formula	space group	functional	remark	ΔH$_{mix}$ relative to CrSnO$_4$ (Cmmm) and TiSnO$_4$ (Cmmm) [meV per atom]
TiCrSn$_2$O$_8$	No. 71	DFT-HSE06	doubtful: the cell and its end members may not have kept one structure	7.993